intermetallic La3Ga (Pm-3m, #221) by r²SCAN -> volume-specific absorption cross-section σ_abs/V of a small sphere in H₂O (400–700 nm) 14 μm²/μm³, volume-specific absorption cross-section σ_abs/V of a small sphere in H₂O (700–1350 nm) 3.6 μm²/μm³
praseodymium arsenide (P4/mmm, #123) by r2SCAN+rVV10 -> volume-specific absorption cross-section σ_abs/V of a small sphere in H₂O (400–700 nm) 12 μm²/μm³, volume-specific absorption cross-section σ_abs/V of a small sphere in H₂O (700–1350 nm) 3.6 μm²/μm³